DFT results

crystal, symmetry, system, method, ionisation energy [eV]
Cu2(PO4)F(001), "C2/c, No. 15", "half a layer of Cu termination above OF, 2 O, Cu, O, P, P, O, Cu, 2 O, OF, 2 Cu and OF, from the bulk band edges", HSE06 hybrid DFT, 8.4
chromium tetrafluoride (CrF4), "C2/c, No. 15", "(110) face, F termination above F, F, F, F and F, from the bulk band edges", HSE06 hybrid DFT, 10.9
Ba6Y2W3O18, R-3m, "(01-12) surface, ending in Y over BaO, from the bulk band edges", HSE06 hybrid DFT, 4.0
K2Co(HPO3)2·2H2O, C2/m, "(001) surface, ending in H over O, from the bulk band edges", HSE06 hybrid DFT, 6.0
BaBi2O6(10-10), "P-31m, No. 162", "half a layer of BaO2 termination above Bi, from the bulk band edges", r2SCAN meta-GGA, 6.8
GeAsSe(001), "Pnna, No. 52", "2 Se termination above 2 As, from the bulk band edges", r2SCAN+rVV10, 5.8
Gd2ZnO4(311), "C2/m, No. 12", "Gd2ZnO termination above 3 O, from the bulk band edges", r2SCAN meta-GGA, 5.1
Sr2Cu2ZnO2S2(101), "I4/mmm, No. 139", "S termination above Cu, from the bulk band edges", r2SCAN meta-GGA, 3.8
cubic calcium metatantalate(100), -, "half a layer of CaO2 termination above O, from the bulk band edges", HSE06 hybrid DFT, 7.9
olivine-type sodium tetrachlorozincate(010), -, "half a layer of Na termination above Cl, from the bulk band edges", r2SCAN meta-GGA, 7.3
BiSc3S6, P21/m, "(100) surface, ending in S over Sc and S, from the bulk band edges", HSE06 hybrid DFT, 6.1
TiGeO4(101), "I-4m2, No. 119", "O termination above Ge, from the bulk band edges", r2SCAN meta-GGA, 7.7